{"formula": "trigonal Ca4Bi2O9", "sg": "P-3c1, #165", "xc": "G0W0@r2SCAN (with r2SCAN's spin-orbit coupling added)", "calculated lowest direct energy gap at the G0W0 level including spin–orbit interaction [eV]": 3.69, "calculated G0W0+SOC direct–fundamental gap difference [eV]": 0.07}
{"formula": "monoclinic Ag2HgSiSe2S2", "sg": "C2, #5", "xc": "G0W0@r2SCAN (with r2SCAN's spin-orbit coupling added)", "calculated lowest direct energy gap at the G0W0 level including spin–orbit interaction [eV]": 1.58, "calculated G0W0+SOC direct–fundamental gap difference [eV]": 0.12}
{"formula": "Lu2PdO4", "sg": "Cmce", "xc": "G0W0@r2SCAN (with r2SCAN's spin-orbit coupling added)", "calculated lowest direct energy gap at the G0W0 level including spin–orbit interaction [eV]": 1.98, "calculated G0W0+SOC direct–fundamental gap difference [eV]": 0.03}
{"formula": "orthorhombic CsLaCdTe3", "sg": "Cmcm, #63", "xc": "G0W0@r2SCAN (with r2SCAN's spin-orbit coupling added)", "calculated lowest direct energy gap at the G0W0 level including spin–orbit interaction [eV]": 2.63, "calculated G0W0+SOC direct–fundamental gap difference [eV]": 0.00}
{"formula": "tetragonal Ag2ZnGeTe4", "sg": "I-4, #82", "xc": "G0W0@r2SCAN (with r2SCAN's spin-orbit coupling added)", "calculated lowest direct energy gap at the G0W0 level including spin–orbit interaction [eV]": 0.71, "calculated G0W0+SOC direct–fundamental gap difference [eV]": 0.00}
{"formula": "orthorhombic AlAsO3 (aluminum arsenite)", "sg": "Pnma, #62", "xc": "G0W0@r2SCAN (with r2SCAN's spin-orbit coupling added)", "calculated lowest direct energy gap at the G0W0 level including spin–orbit interaction [eV]": 5.43, "calculated G0W0+SOC direct–fundamental gap difference [eV]": 0.07}
{"formula": "tetragonal Ba3In2O6", "sg": "I4/mmm, #139", "xc": "G0W0@r2SCAN (with r2SCAN's spin-orbit coupling added)", "calculated lowest direct energy gap at the G0W0 level including spin–orbit interaction [eV]": 3.08, "calculated G0W0+SOC direct–fundamental gap difference [eV]": 0.55}
{"formula": "cubic Mg6HfS8", "sg": "Fm-3m, #225", "xc": "G0W0@r2SCAN (with r2SCAN's spin-orbit coupling added)", "calculated lowest direct energy gap at the G0W0 level including spin–orbit interaction [eV]": 4.03, "calculated G0W0+SOC direct–fundamental gap difference [eV]": 0.00}
{"formula": "trigonal HfSeS", "sg": "P3m1, #156", "xc": "G0W0@r2SCAN (with r2SCAN's spin-orbit coupling added)", "calculated lowest direct energy gap at the G0W0 level including spin–orbit interaction [eV]": 2.58, "calculated G0W0+SOC direct–fundamental gap difference [eV]": 0.92}
{"formula": "Mg5Se4S", "sg": "Immm", "xc": "G0W0@r2SCAN (with r2SCAN's spin-orbit coupling added)", "calculated lowest direct energy gap at the G0W0 level including spin–orbit interaction [eV]": 3.63, "calculated G0W0+SOC direct–fundamental gap difference [eV]": 0.06}
{"formula": "tetragonal Ba2HfS4", "sg": "I4/mmm, #139", "xc": "G0W0@r2SCAN (with r2SCAN's spin-orbit coupling added)", "calculated lowest direct energy gap at the G0W0 level including spin–orbit interaction [eV]": 2.20, "calculated G0W0+SOC direct–fundamental gap difference [eV]": 0.12}
{"formula": "orthorhombic CdZn2O3", "sg": "Cmc2_1, #36", "xc": "G0W0@r2SCAN (with r2SCAN's spin-orbit coupling added)", "calculated lowest direct energy gap at the G0W0 level including spin–orbit interaction [eV]": 1.96, "calculated G0W0+SOC direct–fundamental gap difference [eV]": 0.00}